When a shorted capacitor of polar (Pca21) Hf0.5Zr0.5O2 (111) between Ru(0001) electrodes (6 cation planes thick, ordered alloy, hcp Ru strained to fit the film, abrupt single-domain model, polarization counted from cubic fluorite, polarized from bottom to top, with one added H atom in the bottom electrode, one per 45 Å², neutral cell) is calculated with r2SCAN+rVV10 (remark: not checked against measurements), the formation energy of the added H (relative to H2 at 0 K, uncorrected) is 0.22 eV, the electrons transferred from defect to bottom-electrode atoms (Bader) is -0.18, the defect-induced change in total Bader electron population of the top electrode's host atoms is 0.01, the Bader charge of the added H is -0.18 e and the depth of the added H past the electrode's first metal plane is 0.64 Å.